Simulation summary

Within r2SCAN-D4//ωB97X-D3(BJ), the gas-phase dissociative electron attachment e⁻ + Ga(allyl)Me → Ga(allyl)⁻ (rearranged) + CH3 (remark: not checked against measurements) is found to have a thermodynamic threshold (T = 0 K) of 0.99 eV.
Within CCSD(T)//ωB97X-D3(BJ), Ta(SH)2⁻ formation through loss of neutral SH in DEA to gaseous Ta(SH)3 (remark: not checked against measurements; a ground state's spin is unsure; the neutral has a lower form) is found to have a thermodynamic threshold (T = 0 K) of 2.50 eV.